Calculated properties

## Pu2C3-type Y2C3
r2SCAN results
permittivity at 633 nm (ε1): -9.3
permittivity at 633 nm (ε2): 9.6